Computed values

RuPtZnAl (1 1 0) (F-43m, no. 216), film thickness 8.5 Å / rev-vdW-DF2 (remark: doubtful: it includes the strain energy of another functional's geometry) / γ_surf: 2.12 J/m2
Sc2ZrAl6 (P6/mmm, no. 191) / r2SCAN+rVV10 / ΔH_f: -0.52 eV per atom
V2IrC (11-20) (R3m, no. 160), film thickness 7.1 Å / r²SCAN / γ_surf: 3.28 J/m2
Ru2Ir2Co (11-20) (R3m, no. 160), film thickness 5.3 Å / r²SCAN (remark: doubtful) / net spin moment: 0.43 Bohr magnetons per atom
CoCu2Al4 (R-3m), (11-20) surface, 5.5 Å film / GGA-PBEsol / net spin moment: 0.12 Bohr magnetons per atom
BaPt2In (11-20) (R-3m, no. 166), film thickness 9.3 Å / GGA-PBEsol / γ_surf: 0.94 J/m2
Ga2Si2O7 (1 1 0) (C2/m, no. 12), film thickness 9.7 Å / r²SCAN / CBM depth below vacuum: 4.43 eV
TaCoNiSi3 (R3m), Mn substituting for Co, 1 in 4 / r²SCAN / lattice constant a: 3.850 angstrom / lattice parameter c: 19.63 angstrom / mean dopant–neighbour distance over the 8 closest atoms: 2.371 angstrom / relative variation of the volume per atom: 0.856 %
SrCoGe2 (R-3m, no. 166), neutral V(Sr) center, calculated in a cell of 32 atoms / PBEsol+DMFT / long-time d-shell moment in the paramagnet (maximum over sites): 0.355 Bohr magnetons / largest instantaneous d-shell magnetic moment: 1.414 Bohr magnetons
LiCeCu2P2 (P-3m1, no. 164) / HSE / DOS within ~0.2 eV of E_F: 0.033 states/eV per atom / DOS spin polarization near E_F: 9.84 % / maximum atom-resolved spin moment: 0.976 Bohr magnetons
ZnTe (F-43m), Ir substituting for Zn, 1 in 16 / r²SCAN / substitution energy E_sub: 2.90 eV
orthorhombic antiperovskite Ba3SiO (0 0 1), film thickness 11.1 Å / SG4 (remark: doubtful: it includes the strain energy of another functional's geometry) / γ_surf: 0.47 J/m2
Cd3Se2Te (1 0 0) (Imm2, no. 44), film thickness 13.2 Å / r2SCAN+SOC (remark: doubtful: it includes the strain energy of another functional's geometry) / γ_surf: 0.31 J/m2
Sc5As4Se (I4/m), (110) surface, 18.1 Å film / r²SCAN / DOS within ~0.2 eV of E_F: 0.239 states/eV per atom
Sr2Pt4Zn3Al (P-4m2), neutral Zn vacancy (4-fold site), 40-atom cell, from the pure elements / PET-OMAD-S (machine-learned potential) / E_form: 1.64 eV
NiAgCu2Al6 (Cm, no. 8) / GGA-PBEsol / DOS within ~0.4 eV of E_F: 0.247 states/eV per atom